DFT results

the gas-phase ligand exchange NiH(tmeda)Cl + AlH3 → NiH2(tmeda) + AlH2Cl (tmeda: tetramethylethylenediamine) was studied in ωB97X-D3(BJ), where its Al-H distance (reacting bond in the second reactant) equals 1.59 Å, its Al-H Mayer bond order (reacting bond in the second reactant) equals 0.95 and its Hirshfeld charge on the Al in the second reactant equals 0.49 e.